Calculated properties

## Tc4Rh3B2C2 in Fmmm
time-dependent LDA results
energy loss at the strongest EEL peak by time-dependent density functional theory: 28.7 eV

## orthorhombic RhMo11 in Immm, No. 71
time-dependent LDA results
energy loss at the strongest EEL peak by time-dependent density functional theory: 24.9 eV